Q: What does HSE06 give for a Si vacancy near the interface of SiO2 on Si(110) (8.6 Å into the Si from interface 1, at a site bonded to 4 Si) (remark: one site in one model)?
A: The spin-only total magnetic moment of the supercell, charge state +1 is 1 μ_B, the shortest distance between Si atoms on opposite sides of the vacancy, charge state +1 is 3.05 angstrom and the Hirshfeld spin population of the most spin-polarized atom, Si, charge state +1 is 0.44 μ_B.

Q: What does HSE06 give for interstitial H near the a-SiO₂/a-InGaZnO₄ interface (model 2) (host a-InGaZnO₄, depth from interface 2: 3.5 Å, bonded neighbors: 1 O at q = +1, 1 Ga and 1 In at q = -1) (remark: one site in one model; its depth differs with its charge)?
A: The spin-only total magnetic moment of the supercell, charge state +1 is 0.00 μ_B, the nearest-neighbour distance of the H atom (H–O), q = +1 is 1.001 angstrom and the partial charge of the hydrogen atom from intrinsic atomic orbitals, charge state +1 is 0.37 e.

Task: estimate the HSE06 result for near-interfacial V_O defect with one H atom added, a-Al₂O₃ on a-InGaZnO₄ (at a depth of 5.1 Å in amorphous Al₂O₃ from interface 2) (remark: one site in one model; the passivant doesn't stay bonded at the defect; its depth differs with its charge).
Answer: spin-only total magnetic moment of the supercell, charge state +3 0.00 μ_B, nearest-neighbour distance of the H atom (H–O), q = +3 0.963 angstrom and partial charge of the hydrogen atom from intrinsic atomic orbitals, charge state +3 0.40 e

Task: estimate the HSE06 result for a Si dangling bond (backed by three C) with B in place of the Si near the interface of SiO2 on the polar faces of 4H-SiC (0.8 Å into the 4H-SiC from interface 1, the Si face, (0001), of 4H-SiC against SiO2) (remark: one site in one model).
Answer: spin-only total magnetic moment of the supercell, charge state -1 1 μ_B, nearest-neighbour distance of the B atom (B–C), q = -1 1.667 angstrom, partial charge of the boron atom from intrinsic atomic orbitals, charge state -1 -0.05 e and Hirshfeld spin population of the most spin-polarized atom, B, charge state -1 0.29 μ_B